## tetragonal Ru2Al3 [I4/mmm], rhodium diffusing by the vacancy mechanism, substituting for Ru, as a complex with a vacant Ru site
optB86b-vdW on r²SCAN geometries results
remark: the same calculation in r2SCAN missed its lab check; an upper bound
activation energy for diffusion with a frozen-in vacancy concentration: 3.03 eV

## cubic rhodium aluminide [Pm-3m], germanium diffusing by the vacancy mechanism, substituting for Rh, as a complex with a vacant Rh site
PBEsol on r²SCAN geometries results
remark: the same calculation in r2SCAN missed its lab check; an upper bound
activation energy for diffusion with a frozen-in vacancy concentration: 3.26 eV

## cubic IrAl [Pm-3m], platinum diffusing by the vacancy mechanism, substituting for Al, as a complex with a vacant Al site
optB86b-vdW on r²SCAN geometries results
remark: the same calculation in r2SCAN missed its lab check; may not be converged with the cell's size; an upper bound
activation energy for diffusion with a frozen-in vacancy concentration: 2.72 eV

## hexagonal niobium(III) nitride [P-6m2], indium diffusing by the vacancy mechanism, substituting for Nb, as a complex with a vacant Nb site
r2SCAN meta-GGA results
remark: this method missed its lab check
activation energy for diffusion with a frozen-in vacancy concentration: 2.56 eV